Simulation summary

When γ-Au<sub>9</sub>In<sub>4</sub> is calculated with r²SCAN, the free-carrier plasma frequency is 4.46 eV, the root-mean-square Fermi velocity is 8.92 ×10⁵ m/s and the ρλ is 23.4 ×10⁻¹⁶ Ω m². We ran r²SCAN on TiPd<sub>6</sub>Bi [P4/mmm, No. 123] and found that its bulk modulus is 160 GPa. We ran r²SCAN+rVV10 on Bi<sub>2</sub>TeSeBr<sub>2</sub> [P3m1, No. 156] and found that its electron effective mass in the ab plane is 0.31 mₑ and its electron effective mass along [001] is 5.0 mₑ. We ran r²SCAN on NbPd<sub>2</sub>Al<sub>3</sub> [P4/mmm, No. 123] and found that its absolute value of the nuclear quadrupole coupling constant of palladium is 53.7 MHz and its highest NQR transition frequency for Pd is 16.1 MHz. We ran r²SCAN on Au<sub>2</sub>O<sub>2</sub>(SO<sub>4</sub>) [Pc, No. 7] and found that its bulk modulus is 46 GPa. When Mg<sub>8</sub>AuAl<sub>2</sub> [Immm, No. 71] is calculated with r²SCAN, the resistivity–mean free path product along the worst axis is 16.3 ×10⁻¹⁶ Ω m². We ran r²SCAN on MgAu<sub>7</sub>Ga<sub>2</sub>Bi<sub>2</sub> [C2/m, No. 12] and found that its cell volume per atom is 21 Å³/atom. When Ti<sub>3</sub>ZnIn [C2/m, No. 12] is calculated with r²SCAN, the average Bader volume per Ti atom is 14.2 Å3, the average Bader volume per Zn atom is 20.0 Å3 and the average Bader volume per In atom is 24.7 Å3. We ran r²SCAN+rVV10 on MgBi2 [C2/m] and found that its nearest-neighbour Mg–Bi distance is 3.04 Å and its closest Bi–Bi contact distance is 3.10 Å. When NaCo(SO₄)F·2H₂O [P2₁/m] is calculated with r²SCAN+U, the hole effective mass along the b axis is 11 mₑ. When K<sub>2</sub>Mn<sub>2</sub>CrO<sub>6</sub> [C2, No. 5] is calculated with r²SCAN+U shifted to the HSE06 gap, the long-wavelength index of refraction is 2.03, the ε<sub>inf</sub> is 4.12, the refractive index at a wavelength of 589 nm is 2.11, the long-wavelength birefringence is 0.291, the birefringence (λ = 589 nm) is 0.352 and the photon energy at which the direct absorption coefficient reaches 1 μm⁻¹ is 3.04 eV. When RbZnScTe3 [Cmcm] is calculated with r²SCAN+rVV10, the electron occupation of the 4p subshell per rubidium atom is 6.0, the Rb 4p-band center vs. VBM (occupied states) is -11.48 eV, the electron occupation of the 3d subshell per zinc atom is 10, the Zn 3d-band center vs. VBM (occupied states) is -7.18 eV, the electron occupation of the 3d subshell per scandium atom is 1.7 and the Sc 3d-band center vs. VBM (occupied states) is -2.30 eV.